Task: estimate the PBEsol result for Nb2Si4C3Ge3 (space group No. 156).
Answer: density of states within about 0.4 eV of the Fermi level 0.310 states/eV per atom

Task: estimate the PBEsol result for Ni3S4 (space group Fd-3m) (+3% uniaxial strain along [111]).
Answer: density of states within about 0.4 eV of the Fermi level 0.612 states/eV per atom, energy relative to the unstrained cell 5.218 meV/atom and uniaxial stress, positive in tension 3.708 GPa

Q: What does PBEsol give for HfTaTi6Si8 (space group Pmm2)?
A: The density of states within about 0.4 eV of the Fermi level is 0.588 states/eV per atom.

Task: estimate the PBE+U result for HfNbTi2O8 (space group No. 35) (remark: doubtful).
Answer: density of states within about 0.4 eV of the Fermi level 0.239 states/eV per atom and spin polarisation near the Fermi level 56.24 %

Q: What does PBE give for Nb3Mn8Al (space group No. 156)?
A: The density of states within about 0.4 eV of the Fermi level is 1.254 states/eV per atom, the spin polarisation near the Fermi level is 1.48 % and the largest spin moment on one atom is 0.995 μB.

Q: What does PBE give for Mn3AlC (space group No. 221) (ferromagnetic order)?
A: The density of states within about 0.4 eV of the Fermi level is 0.858 states/eV per atom, the spin polarisation near the Fermi level is -31.23 % and the largest spin moment on one atom is 1.346 μB.
In experiments on Mn3AlC (perovskite type, Pm-3m), the ordered moment is 1.25 μB (for Mn).

Task: estimate the PBE result for Hf2TaNbC4 (space group No. 10).
Answer: density of states within about 0.4 eV of the Fermi level 0.287 states/eV per atom

Task: estimate the PBEsol result for Tl2Pb2CuO6 (space group No. 139) (cell parameters taken from Tl2Ba2CuO6).
Answer: density of states within about 0.4 eV of the Fermi level 0.091 states/eV per atom

Q: What does optB88-vdW give for WMo2ReS8 (space group No. 25) (+1.5% strain along [001], no Poisson relaxation) (remark: doubtful: the average over energy may be far from the value at the Fermi level itself, and can even change the other way)?
A: The density of states within about 0.4 eV of the Fermi level is 0.236 states/eV per atom.

Task: estimate the PBEsol result for Ge2Sn (space group P3m1).
Answer: density of states within about 0.4 eV of the Fermi level 0.154 states/eV per atom

Q: What does WC+SOC give for MoReS2Se2 (space group Pm)?
A: The density of states within about 0.4 eV of the Fermi level is 0.191 states/eV per atom.

Q: What does TPSS give for Ta2Nb2TiMoN6 (space group No. 174)?
A: The density of states within about 0.4 eV of the Fermi level is 0.144 states/eV per atom.

Q: What does r2SCAN give for TaMoSn2S8 (space group Pmm2) (+0.5% biaxial strain in the (010) plane)?
A: The density of states within about 0.4 eV of the Fermi level is 0.327 states/eV per atom.

Task: estimate the r2SCAN result for CaMg4Sc (space group No. 160).
Answer: density of states within about 0.4 eV of the Fermi level 0.794 states/eV per atom

Q: What does AM05 give for Pt7NiGe4Si4 (space group No. 6)?
A: The density of states within about 0.4 eV of the Fermi level is 0.287 states/eV per atom.

Task: estimate the r2SCAN+rVV10 result for Sn2Pt3Se10 (space group No. 164).
Answer: density of states within about 0.4 eV of the Fermi level 0.152 states/eV per atom

Q: What does PBE give for WVC2 (space group No. 156) (cell parameters taken from WSiC2)?
A: The density of states within about 0.4 eV of the Fermi level is 0.497 states/eV per atom.

Q: What does PBEsol give for TaVO4 (space group No. 14)?
A: The density of states within about 0.4 eV of the Fermi level is 0.367 states/eV per atom, the spin polarisation near the Fermi level is 89.59 % and the largest spin moment on one atom is 1.735 μB.

Q: What does r2SCAN give for Pb3Ga8 (space group No. 71)?
A: The density of states within about 0.4 eV of the Fermi level is 0.357 states/eV per atom.

Task: estimate the PBE result for WVO4 (space group No. 65) (ferromagnetic order).
Answer: density of states within about 0.4 eV of the Fermi level 0.477 states/eV per atom, spin polarisation near the Fermi level 49.82 %, shear modulus (Hill average) 111.7 GPa, Young's modulus (Hill average) 285.9 GPa and largest spin moment on one atom 1.362 μB

Q: What does PW91 give for CoCuTe4 (space group No. 14)?
A: The density of states within about 0.4 eV of the Fermi level is 0.451 states/eV per atom.

Task: estimate the PBEsol result for NaLaCu10 (space group No. 191).
Answer: density of states within about 0.4 eV of the Fermi level 0.416 states/eV per atom

Task: estimate the revPBE result for CaNi4O8 (space group No. 166).
Answer: density of states within about 0.4 eV of the Fermi level 0.455 states/eV per atom, spin polarisation near the Fermi level 29.30 % and largest spin moment on one atom 1.381 μB

Task: estimate the PBEsol result for Ta3Nb5N8 (space group No. 156) (under biaxial strain of -1.5% in the (0001) plane).
Answer: density of states within about 0.4 eV of the Fermi level 0.096 states/eV per atom, energy relative to the unstrained cell 12.53 meV/atom and mean in-plane stress, positive in tension -12.60 GPa

Task: estimate the r2SCAN result for La2Pd2ZnSn (space group No. 7).
Answer: density of states within about 0.4 eV of the Fermi level 0.616 states/eV per atom

Q: What does PBE give for TaNbC2 (space group P-6m2) (on the lattice of TaNbN2)?
A: The density of states within about 0.4 eV of the Fermi level is 0.682 states/eV per atom.

Q: What does LDA give for Ta2Si4C3Ge3 (space group No. 156)?
A: The density of states within about 0.4 eV of the Fermi level is 0.381 states/eV per atom.

Task: estimate the LDA result for TaW3S6Te2 (space group No. 187) (under biaxial strain of +3% in the (0001) plane) (remark: doubtful).
Answer: density of states within about 0.4 eV of the Fermi level 0.254 states/eV per atom

Task: estimate the PBE result for cobalt ferrite (space group No. 227).
Answer: density of states within about 0.4 eV of the Fermi level 0.764 states/eV per atom, spin polarisation near the Fermi level -95.25 % and largest spin moment on one atom 2.263 μB

Task: estimate the RPBE result for Pb3Si3C4Ge2 (space group No. 156) (pressurized to 20 GPa).
Answer: density of states within about 0.4 eV of the Fermi level 0.169 states/eV per atom

Q: What does PBE give for ZrTaNbN3 (space group No. 15) (-0.5% [001] uniaxial strain)?
A: The density of states within about 0.4 eV of the Fermi level is 0.346 states/eV per atom, the energy relative to the unstrained cell is 0.293 meV/atom and the uniaxial stress, positive in tension is -1.585 GPa.

Task: estimate the PBE result for MgIr6Ga6 (space group No. 191) (pressurized to 4 GPa).
Answer: density of states within about 0.4 eV of the Fermi level 0.611 states/eV per atom